DFT results

| Formula | Space group | Case | Theory | Remark | Result |
|---|---|---|---|---|---|
| diamond cubic Si | Fd-3m | H interstitial next to Pt on a lattice site, charge 0, Cs symmetry, local vibrational mode: the 3rd highest of 3, a bend or wag of H across its bond to Pt | HSE06 at r2SCAN's lattice | - | harmonic wavenumber (64-site cell, one k-point) 528 cm-1 |
| α-quartz SiO2 | P3221 | F on O's site next to interstitial H, charge 0, C1 symmetry, local vibrational mode: the 3rd highest of 4, mainly a stretch of Si-F, in a phonon gap | PBEsol at r2SCAN's lattice | its lab check passed, but had no case like this | harmonic wavenumber 912 cm-1 |
| β-Si3N4(0001) (NH2: 6.0 nm⁻², NH: 6.0 nm⁻²) | - | band of the rock of CH3 bonded to N (the 2nd highest in wavenumber of 4 such; one mode per cell) at the reacting site after the step N-H* + SiMe3(NMe2) → N-SiMe2(NMe2)* + CH4, cell area 1.5 nm² | PBEsol | such values missed their lab check in r2SCAN+rVV10; the product may have lower forms | harmonic wavenumber 1117 cm-1 |